the aqueous cleavage of the Si-O bond of Si(NH2)(OH)2-OSiH3 (a cluster model of silicon oxynitride) by water (helped by H3PO4), 3 further explicit waters, etchant at 1 mol/L, associative path
functional: LC-ωPBE-D3(BJ)/SMD//B3LYP-D4
remark: this method missed its lab check
Gibbs free energy of the reactant complex relative to the separated reactants at 25 °C: -1.6 kJ mol⁻¹
relative Gibbs energy of TS1 (Si-O formation, 25 °C, separated reactants taken as zero): 13.5 kJ mol⁻¹
Gibbs free energy of the first intermediate (adduct) relative to the separated reactants at 25 °C: 1.5 kJ mol⁻¹
G(INT2, adduct) − G(separated reactants) at 25 °C: -9.0 kJ mol⁻¹
ΔG(INT3, adduct) vs. separated reactants at 25 °C: 13.0 kJ mol⁻¹
relative Gibbs energy of TS4 (Si-O bond breaking, 25 °C, separated reactants set to zero): 38.0 kJ mol⁻¹

aqueous Ga-N scission with HF₂⁻ as the etching species (Ga(OH)₂(H₂O)-NHGa(OH)₂(H₂O) cluster for GaN), 3 additional explicit H₂O, etchant at 1 mol L⁻¹, path starting with binding of the new group at the metal center
functional: r2SCAN-D4/SMD//B3LYP-D4
remark: this method missed its lab check; includes the metal's uptake of water; the metal may hold too few waters; forms with a further bridge, which can be much lower, were left out
Gibbs free energy of the reactant complex relative to the separated reactants at 25 °C: -18.5 kJ mol⁻¹
relative Gibbs energy of TS1 (Ga-F formation, 25 °C, separated reactants taken as zero): 0.4 kJ mol⁻¹
ΔG for forming the first intermediate, with the bond unbroken and a new non-water ligand on the metal, from the separate reactants at 25 °C: -23.3 kJ mol⁻¹
free energy of the second transition state (Ga-F bond formation with 2 hydrogen transfers) with respect to the isolated reactants at 25 °C: -18.1 kJ mol⁻¹
G(INT2) − G(separated reactants) at 25 °C (bond intact, new non-aqua ligand on the metal): -47.5 kJ mol⁻¹
Gibbs free energy of TS3 (Ga-N bond cleavage) relative to the separated reactants at 25 °C: 11.1 kJ mol⁻¹

the aqueous cleavage of the Si-O bond of Si(OSiH3)(OH)2-OSiH3 (a cluster model of SiO2) by HF with acetic acid, 3 further explicit waters, etchant at 1 mol/L, its parts already together, associative path
functional: LC-ωPBE-D3(BJ)/SMD//B3LYP-D4
remark: this method missed its lab check
Gibbs free energy of the reactant complex relative to the separated reactants at 25 °C: 17.4 kJ mol⁻¹
relative Gibbs energy of TS1 (Si-F formation, 25 °C, separated reactants taken as zero): 58.1 kJ mol⁻¹
Gibbs free energy of the first intermediate (adduct) relative to the separated reactants at 25 °C: 39.4 kJ mol⁻¹
G(INT2, adduct) − G(separated reactants) at 25 °C: 38.5 kJ mol⁻¹
free energy of the product complex with respect to the isolated reactants at 25 °C: 18.7 kJ mol⁻¹

the aqueous cleavage of the Si-O bond of Si(CH3)3-OSiH3 (a cluster model of a low-k organosilicate) by water (helped by H3PO4), 3 further explicit waters, etchant at 1 mol/L, direct path with no adduct
functional: ωB97M-V/SMD//B3LYP-D4
remark: this method missed its lab check
Gibbs free energy of the reactant complex relative to the separated reactants at 25 °C: 20.9 kJ mol⁻¹
free energy of activation (ΔG‡) measured from the separate reactants for replacing one Si-O bond by a new Si-O bond with 2 hydrogen transfers at 25 °C: 99.6 kJ mol⁻¹
free energy of the product complex with respect to the isolated reactants at 25 °C: 31.1 kJ mol⁻¹

aqueous reaction Si(NH₂)₃-NH₂ + NH₂O⁻ (Si–N scission, SiN_x cluster model), 3 additional explicit water molecules, 1 M etchant, associative mechanism
functional: PBE0-D3(BJ)/SMD//B3LYP-D4
remark: this method missed its lab check
Gibbs free energy of the reactant complex relative to the separated reactants at 25 °C: 16.8 kJ mol⁻¹
relative Gibbs energy of TS1 (Si-O formation, 25 °C, separated reactants taken as zero): 56.7 kJ mol⁻¹
Gibbs free energy of the first intermediate (adduct) relative to the separated reactants at 25 °C: 39.2 kJ mol⁻¹
TS2 free energy referenced to the free reactants (H-transfer step, T = 25 °C): 36.6 kJ mol⁻¹
G(INT2, adduct) − G(separated reactants) at 25 °C: 21.7 kJ mol⁻¹
Gibbs free energy of TS3 (Si-N bond cleavage) relative to the separated reactants at 25 °C: 36.7 kJ mol⁻¹

aqueous cleavage of the Si-H bond of Si(OH)-H on an edge of a ten-atom cage cut from silicon and capped with H, as on a (100) face (a cluster model of silicon) by OH⁻, 3 additional explicit water molecules, 1 M etchant, associative mechanism
functional: r2SCAN-D4/SMD//B3LYP-D4
remark: this method missed its lab check
Gibbs free energy of the reactant complex relative to the separated reactants at 25 °C: -26.3 kJ mol⁻¹
relative Gibbs energy of TS1 (Si-O formation, 25 °C, separated reactants taken as zero): 43.1 kJ mol⁻¹
Gibbs energy of the addition intermediate at 25 °C measured from the isolated reactants: 3.2 kJ mol⁻¹
G(TS2) − G(separated reactants) for Si–H cleavage with 2 H transfers at 25 °C: 34.0 kJ mol⁻¹
free energy of the product complex with respect to the isolated reactants at 25 °C: -93.6 kJ mol⁻¹

reaction in which H₂O₂ in water oxidizes the germanium–silicon bond of the SiGe model cluster GeH(SiH₃)F-SiH₃, 3 extra explicit H2O, [etchant] = 1 M, multistep oxidation pathway
functional: PBE0-D3(BJ)/SMD//B3LYP-D4
remark: this method missed its lab check
Gibbs free energy of the reactant complex relative to the separated reactants at 25 °C: 25.6 kJ mol⁻¹
Gibbs energy at 25 °C of intermediate 1 (bond not yet cleaved) with respect to the infinitely separated reactants: 70.6 kJ mol⁻¹
second-intermediate free energy ΔG measured from the separate reactants at 25 °C (bond ruptured, nothing bound in its place): 73.8 kJ mol⁻¹
Gibbs energy of the third transition state relative to the separated reactants (Ge-O forms, O-O breaks and 2 H transfers, 25 °C): 99.7 kJ/mol
free energy of the product complex with respect to the isolated reactants at 25 °C: -403.8 kJ mol⁻¹

cleavage of the Al–O bond by HF in water for the Al(OH)F(H₂O)-OAl(OH)₂(H₂O) cluster model of Al₂O₃, 3 additional explicit H₂O, etchant at 1 mol L⁻¹, path starting with binding of the new group at the metal center
functional: LC-ωPBE-D3(BJ)/SMD//B3LYP-D4
remark: this method missed its lab check; includes the metal's uptake of water; the metal may hold too few waters; forms with a further bridge, which can be much lower, were left out
Gibbs free energy of the reactant complex relative to the separated reactants at 25 °C: -37.3 kJ mol⁻¹
G(TS1) − G(separated reactants) for Al–F bond formation with H transfer at 25 °C: 21.6 kJ mol⁻¹
G(intermediate) − G(separated reactants) at 25 °C (bond intact, new non-aqua ligand on the metal): -67.5 kJ mol⁻¹
ΔG‡(TS2) with respect to the separated reactants for Al–O bond scission at 25 °C: -16.3 kJ mol⁻¹
free energy of the product complex with respect to the isolated reactants at 25 °C: -52.9 kJ mol⁻¹

NH₂O⁻-induced Si–O bond scission in Si(CH₃)₃–OSiH₃ (low-k OSG cluster model) in aqueous solution, 3 additional explicit water molecules, 1 M etchant, associative mechanism
functional: LC-ωPBE-D3(BJ)/SMD//B3LYP-D4
remark: this method missed its lab check
Gibbs free energy of the reactant complex relative to the separated reactants at 25 °C: 32.8 kJ mol⁻¹
relative Gibbs energy of TS1 (Si-O formation, 25 °C, separated reactants taken as zero): 53.3 kJ mol⁻¹
Gibbs energy of the addition intermediate at 25 °C measured from the isolated reactants: 48.2 kJ mol⁻¹
ΔG‡(TS2) with respect to the separated reactants for Si–O bond scission at 25 °C: 64.2 kJ mol⁻¹
free energy of the product complex with respect to the isolated reactants at 25 °C: 13.2 kJ mol⁻¹

aqueous Ge–H oxidation of germanium, modeled as a Ge(GeH₃)₂(OH)-H cluster, with H₂O₂ as the oxidant, oxidation in a single elementary step, 1 molar etchant, 3 more waters included explicitly
functional: LC-ωPBE-D3(BJ)/SMD//B3LYP-D4
remark: this method missed its lab check
Gibbs free energy of the reactant complex relative to the separated reactants at 25 °C: 20.4 kJ mol⁻¹
Gibbs energy of the transition state relative to the separated reactants (Ge-O forms, H-O forms, Ge-H breaks, O-O breaks and H transfer, 25 °C): 176.8 kJ/mol
free energy of the product complex with respect to the isolated reactants at 25 °C: -367.7 kJ mol⁻¹

aqueous-phase rupture of the Si–O linkage by the OH⁻ ion in tin silicate modeled as the cluster Si(OH)₃-OSn(OH)₃, 3 additional explicit water molecules, 1 M etchant, associative mechanism
functional: r2SCAN-D4/SMD//B3LYP-D4
remark: this method missed its lab check; includes the metal's uptake of water; the metal may hold too few waters; forms with a further bridge, which can be much lower, were left out
Gibbs free energy of the reactant complex relative to the separated reactants at 25 °C: -91.4 kJ mol⁻¹
G(TS1) − ΣG(isolated reactants) at 25 °C (Si–O bond formation and 2 H transfers): -3.6 kJ mol⁻¹
Gibbs energy of the addition intermediate at 25 °C measured from the isolated reactants: -39.4 kJ mol⁻¹
ΔG‡(TS2) with respect to the separated reactants for Si–O bond scission at 25 °C: -35.4 kJ mol⁻¹
free energy of the product complex with respect to the isolated reactants at 25 °C: -88.1 kJ mol⁻¹

acid hydrolysis of the Si–C bond in the SiCN cluster model Si(NH₂)₃-CH₂SiH₃ by aqueous H₃O⁺, 3 additional explicit water molecules, 1 M etchant, associative mechanism
functional: ωB97M-V/SMD//B3LYP-D4
remark: this method missed its lab check
Gibbs free energy of the reactant complex relative to the separated reactants at 25 °C: -26.4 kJ mol⁻¹
G(TS1) − ΣG(isolated reactants) at 25 °C (Si–O bond formation and 2 H transfers): 28.8 kJ mol⁻¹
Gibbs free energy of the first intermediate (adduct) relative to the separated reactants at 25 °C: -83.9 kJ mol⁻¹
free energy of the second transition state (Si-O bond formation with 2 hydrogen transfers) with respect to the isolated reactants at 25 °C: -3.4 kJ mol⁻¹
G(INT2, adduct) − G(separated reactants) at 25 °C: -89.2 kJ mol⁻¹
Gibbs energy of the third transition state relative to the separated reactants (Si-C breaks and H transfer, 25 °C): 53.4 kJ/mol